Simulation summary

* TaW2MoN4 [P-3m1, #164], biaxially strained by -1.6% in the (0001) plane: r²SCAN computed energy band gap 0.0 eV
* GaB7N8 [Imm2, #44]: r²SCAN+D3(BJ) a 2.578 Å, cell parameter along the b axis 26.57 Å, cell length c 4.546 Å, mass density 2.745 g/cc, average distance from each atom to its closest neighbor 1.477 Å, minimum first-shell distance around Ga 1.644 Å
* MgI2, 2D slab: HSE06 ionisation energy 7.3 eV
* CdHgSeTe [R3m, #160]: PBE energy relative to the I-4m2 phase 7.59 meV atom⁻¹
* BaSnS2 [P21/c, #14], biaxially strained by +3% in the (010) plane: HSE06@PBE computed energy band gap 2.4 eV [experiment: unstrained BaSnS2 (monoclinic, P21/c): band gap 2.4 eV]
* perovskite-type Mn4C, biaxially strained by -1% in the (111) plane: SevenNet-l3i5 (machine-learned potential) average volume per atom 11 Å3/atom
* WReS4 [P21/m, #11], external pressure of 1 GPa: rev-vdW-DF2 average volume per atom 18 Å3/atom
* W3SnSe8 [Pmm2, #25]: r²SCAN density of states within about 0.4 eV of the Fermi energy 0.218 states/eV per atom
* Ba2SrTi3O9 [Cmmm], -1% biaxial strain in the (001) plane: rigid-ion Morse (force field) strain energy Es 1.805 meV atom⁻¹, direction-averaged in-plane stress σip (positive for tension) -2.341 GPa
* K4Cl3Br [R-3m, #166], under biaxial strain of +3% in the (0001) plane, other dimensions fixed: r²SCAN direction-averaged hole mass mh (harmonic mean) 2.573 m0, strain energy Es 6.859 meV atom⁻¹, direction-averaged in-plane stress σip (positive for tension) 1.060 GPa
* BaCuB2O5 [C2, #5], biaxially strained by +4.5% in the (001) plane: PBE highest spin magnetic moment among all atomic sites 0.593 μB, strain energy Es 18.89 meV atom⁻¹, direction-averaged in-plane stress σip (positive for tension) 5.160 GPa
* Hf2Ti5IrSi8 [Pm, #6], biaxially strained by +1.2% in the (010) plane: PBEsol average volume per atom 15 Å3/atom